DFT results

mBJ gives Sn2Sb2Te3S2 in Cm a calculated electronic band gap of 0.23 eV. mBJ predicts that pyrochlore Lu2Pt2O7 has a calculated electronic band gap of 2.45 eV. PBEsol+DMFT gives Co3Cu4 in R3m a calculated electronic band gap of 0.00 eV. r²SCAN+D3(BJ) gives MoW3S7Te in P3m1 a calculated electronic band gap of 0.33 eV.